Calculated properties

## a-C:H (36 at.% H, C96H54), reaction C=C + HF → C(F)-CH of one molecule with one C=C bond, at one 1.34 Å bond picked for a low transition state, with the attacked C bonded to 3 C, and the double bond's other C to 1 H and 2 C at angles of 116° and 128° to the bond, before the molecule comes
r2SCAN+rVV10 results
remark: the glass is a bond-switching model
net Bader charge of the carbon atom under attack: -0.13 e
Bader charge of the double bond's other C: 0.02 e